First-principles data

PET-OMat-S (machine-learned potential) gives hexagonal ordered Sn0.5Ge0.5 (space group P6_3mc, hexagonal) a volume of 30.1 Å³/atom.